Computed values

r²SCAN+rVV10 run on YPuNBr3 (space group C2/m) finished: average Bader charge of Y = 2.00 e, average Bader charge of Pu = 1.87 e, average Bader charge of N = -1.76 e, average Bader charge of Br = -0.70 e
DFT (r2SCAN) run on AuHfN (space group No. 166) finished: average Bader charge of Au = -0.59 e, average Bader charge of Hf = 2.32 e, average Bader charge of N = -1.73 e
r²SCAN+rVV10 run on In₂Se₅ (space group No. 87) finished: average Bader charge of In = 1.15 e, average Bader charge of Se = -0.46 e
r²SCAN+rVV10 run on CsAgZnS₂ (space group No. 67) finished: average Bader charge of Cs = 0.82 e, average Bader charge of Ag = 0.27 e, average Bader charge of Zn = 0.92 e, average Bader charge of S = -1.00 e